Calculated properties

a mean-field microkinetic model on rev-vdW-DF2 (worse than guessing on published processes) run on thermal ALD of ScSi on Sc/Si-terminated ScSi(010) (axes c < a < b) from Sc(N(CH3)2)3, then SiH3CH3, doses: 10 Pa for 2 s then 100 Pa for 10 s, with 5 s purges (remark: this model missed its lab check; the model has no silicide that is richer in Si; growth from the precursor alone may be false; the model has no sink for the precursor's carbon, so any that stays limits growth; saturation is unsure, as dense layers rebuild the surface; no growth of ScSi, with solid SiC favoured; that may be false, as this functional puts deposition too far uphill) finished: net Sc GPC at 100 °C = 0.00 atoms/nm², net Sc GPC at 200 °C = 0.00 atoms/nm²